Task: estimate the HISS result for a Tc dopant on a Hf site in baddeleyite-type hafnium oxide (total magnetic moment 3 μB for q = 0 and 2 μB for q = -1) (remark: such barriers missed their lab check, and real ones can be far lower).
Answer: Marcus barrier height for electron trapping at the defect with charge 0 0.44 eV

Q: What does DD-r²SCAN give for the (Be_Al–V_Al) defect complex in aluminum nitride (N↑ − N↓ equivalent to 0 μB at q = -2 and 1 μB at q = -3) (remark: the spin is unsure; may be a broken-symmetry spin state; the pair isn't bound at some charges; other motions may carry the capture; such barriers missed their lab check, and real ones can be far lower)?
A: The Marcus barrier height for electron trapping at the defect with charge -2 is 1.70 eV.

Task: estimate the DD-r²SCAN result for the (Mg_Si–Sn_Si) defect complex in alpha-quartz silica (N↑ − N↓ equivalent to 0 μB at q = 0 and 1 μB at q = -1) (remark: it has rearranged away from the named sites; a lower electronic state was found; one vibration describes it poorly; the carrier changes its orbital on the way; such barriers missed their lab check, and real ones can be far lower).
Answer: Marcus barrier height for electron trapping at the defect with charge 0 0.09 eV, classical h⁺ capture barrier (CCD curve crossing, q_initial = -1) 0.02 eV and Marcus barrier for hole capture in charge state -1 0.00 eV

Task: estimate the HISS result for a Sc_Si center in silicon (net magnetization 0 μB (q = +1), 1 μB (q = 0), metastable geometry for q = +1) (remark: other motions may carry the capture; from an extrapolated curve; such barriers missed their lab check, and real ones can be far lower).
Answer: Marcus barrier height for electron trapping at the defect with charge +1 1.38 eV